r2SCAN gives TaAsO4 (Pnna) a calculated smallest same-k valence-to-conduction gap with SOC of 3.35 eV.
r2SCAN gives BaCaPtO3 (C2/m, #12) a calculated smallest same-k valence-to-conduction gap with SOC of 1.16 eV.
r²SCAN+rVV10 gives PdHfSe2 (P21/c, #14) a calculated smallest same-k valence-to-conduction gap with SOC of 0.50 eV.
r²SCAN+rVV10 predicts that Cs2Zn3I8 (Cm, #8) has a calculated smallest same-k valence-to-conduction gap with SOC of 3.05 eV.
r²SCAN+rVV10 predicts that Na2MgHfTe4 (P2/m, #10) has a calculated smallest same-k valence-to-conduction gap with SOC of 0.28 eV.
r²SCAN+rVV10 predicts that AgAu3S2 (R-3m, #166) has a calculated smallest same-k valence-to-conduction gap with SOC of 1.54 eV.
r2SCAN predicts that AcBS3 (Pna21, #33) has a calculated smallest same-k valence-to-conduction gap with SOC of 3.14 eV.
r²SCAN+rVV10 gives Ba6RhAs2I3 (C2/m, #12) a calculated smallest same-k valence-to-conduction gap with SOC of 1.74 eV.
r2SCAN gives KNa3Au2P2 (Pm, #6) a calculated smallest same-k valence-to-conduction gap with SOC of 0.81 eV.
r²SCAN+rVV10 gives RbI2Br (Pnma, #62) a calculated smallest same-k valence-to-conduction gap with SOC of 1.95 eV.
r²SCAN+rVV10 predicts that C8H12BiCu2I5N4 (P-1, #2) has a calculated smallest same-k valence-to-conduction gap with SOC of 1.41 eV.
r2SCAN gives TlNO3-III a calculated smallest same-k valence-to-conduction gap with SOC of 3.25 eV.
r²SCAN+rVV10 gives RbKSbF5 (Cmcm) a calculated smallest same-k valence-to-conduction gap with SOC of 5.35 eV.
r²SCAN+rVV10 gives LaAgTeSe (P21/c, #14) a calculated smallest same-k valence-to-conduction gap with SOC of 0.74 eV.
r2SCAN predicts that Li2ZnSnF6 (R3) has a calculated smallest same-k valence-to-conduction gap with SOC of 4.10 eV.
r²SCAN+rVV10 gives NaCa2ScTe4 (P2/m) a calculated smallest same-k valence-to-conduction gap with SOC of 0.49 eV.
r2SCAN gives Rb3TaCl2F6 (C2/m, #12) a calculated smallest same-k valence-to-conduction gap with SOC of 3.84 eV.
r²SCAN+rVV10 gives MoTeSe (R3m, #160) a calculated smallest same-k valence-to-conduction gap with SOC of 1.22 eV.
r2SCAN gives Tl3Bi(PO4)2 (P-3m1) a calculated smallest same-k valence-to-conduction gap with SOC of 3.58 eV.
r²SCAN+rVV10 gives Li2BaGeTe4 (I-42m, #121) a calculated smallest same-k valence-to-conduction gap with SOC of 0.47 eV.
r²SCAN+rVV10 predicts that Bi2Te3 (Fmm2) has a calculated smallest same-k valence-to-conduction gap with SOC of 0.17 eV. When Bi2Te3 (R-3m) is measured, the smallest direct gap is 0.18 eV.